HSE06@PBE predicts that wurtzite ZnSe [P63mc] (+1.5% biaxial strain in the (0001) plane, other dimensions held) has a calculated band gap Eg of 2.3 eV. Experimentally, unstrained ZnSe (wurtzite, P63mc) has a band gap of 2.83 eV (300 K, direct).
DFT-PBE predicts that YAl3O6 [R3] (uniaxial strain ∥ [0001]: -3.6%, transverse dimensions constant) has a calculated band gap Eg of 5.1 eV.
TPSS gives Mn6InGaC2 [P4/mmm] (+3% biaxial strain parallel to (001), zero out-of-plane strain) a calculated band gap Eg of 0.0 eV.
HSE06@PBE predicts that InGaO3 [R3c] (under biaxial strain of +1.5% in the (11-20) plane) has a calculated band gap Eg of 2.8 eV. Experiment gives unstrained InGaO3 (β-Ga2O3 type, C2/m) a band gap of 3.3 eV (approximate).